Tl2O, sheet by DFT (r2SCAN) => valence band maximum below the vacuum level 5.0 eV
trigonal PbP2O6 (space group P-31m), at 7.5 gigapascals by DFT (PBEsol) (remark: without LO-TO splitting) => top zone-centre optical mode 882 1/cm
monoclinic K2OsRuF12 (space group C2) by DFT (PBEsol) (remark: doubtful: a missing or small moment may come from starting with too little spin, or none) => ΔHf -2.0 eV atom⁻¹
C6N6O3 (space group P21/c), at 4 GPa by HSEsol => computed bandgap energy 4.7 eV
orthorhombic Pb3O4 (space group Pbam), +1% [100] uniaxial strain, lateral dimensions fixed by hybrid DFT (HSE06) => computed lowest direct bandgap 2.639 eV, harmonic mean of the directional hole effective masses 0.730 m_0
triclinic C6H10Cl4N4Pt (space group P-1) by HSE06+D3(BJ) (remark: doubtful: it includes the strain energy of another functional's geometry) => ΔHf -0.3 eV atom⁻¹
Sc6CoNi (space group Pmmm), +2.4% uniaxial strain along [010] by DFT (PBEsol) => computed bandgap energy 0.0 eV
tetragonal V2Rh2In (space group I4/mmm), lattice parameters set to Ta2Rh2In values by r2SCAN+D3(BJ)-ATM => near-Fermi-level density of states (DOS, window half-width ≈ 0.2 eV) 0.877 states/eV per atom